Computed values

H$_{2}$ZnO$_{2}$, 2D sheet; GGA-PBEsol; lowest optical phonon at the zone centre (negative if imaginary): 229.9 cm⁻¹